First-principles data

[HISS] monoclinic HfO2 (space group P21/c, #14), (H_i + Sr_Hf) complex, μ_tot(q = 0) = 1 μB, μ_tot(q = -1) = 0 μB (remark: one charge is never the lowest (negative U); the host also self-traps holes; such barriers missed their lab check, and real ones can be far lower): classical hole capture barrier at charge -1 from the configuration coordinate diagram = 0.00 eV, Marcus barrier for hole capture in charge state -1 = 0.01 eV